Calculated properties

Crystal; System; Method; Remark; Adsorption energy E_ads of the reactant (negative = exothermic) [eV]; Final-state energy with the by-product desorbed, referenced to the isolated reactants [eV]; Reaction energy ΔE from non-interacting reactants to adsorbed products, desorption not included [eV]; Desorption energy of the gas-phase product [eV]
SiO2(101) (α-cristobalite, 4.9 single silanols/nm²); "reaction O-SiH2(NEt2)* + NH3 → O-SiH(NH2)(NEt2)* + H2 (co-reactant's ligand exchange; following O-H* + SiH2(NEt2)2 → O-SiH2(NEt2)* + HNEt2; the grafted Si is bonded to one O of the surface), calculated in a cell of 1.63 square nanometers"; HSE06-D3(BJ)//r²SCAN+rVV10 with a ωB97M-V cluster correction; not checked against measurements; -0.69; -0.69; -0.77; 0.08